{"formula": "orthorhombic tridymite (silicon(IV) oxide)", "sg": "#20", "case": "+1% biaxial strain parallel to (001)", "xc": "non-SCC DFTB (tight binding)", "strain energy per atom [meV/atom]": 0.652, "direction-averaged in-plane stress σip (positive for tension) [GPa]": 0.753}
{"formula": "PbSnSSe", "sg": "#10", "case": "+1.6% biaxial strain parallel to (010)", "xc": "DFT-LDA", "remark": "without LO-TO splitting", "ω_max(Γ) [1/cm]": 205}
{"formula": "Al5As4Sb", "sg": "#160", "xc": "r2SCAN meta-GGA", "calculated Eg^dir [eV]": 1.299}
{"formula": "HfTiMnRu", "sg": "#99", "xc": "r2SCAN+SOC", "near-Fermi-level density of states (DOS, window half-width ≈ 0.2 eV) [states/eV per atom]": 0.553, "highest spin magnetic moment among all atomic sites [μ_B]": 1.524, "largest magnitude of the atomic orbital moment μL [μ_B]": 0.023}